MoBr4 adsorbed on Mo(110) precovered with 14.3 Al per nm², 1.12 nm² cell by rev-vdW-DF2 (remark: it may split as it lands) → shortest bond from adsorbate Mo to surface Al 2.60 Å, shortest bond from adsorbate Br to surface Al 2.54 Å, longest Mo-Br bond length within the adsorbate 2.65 Å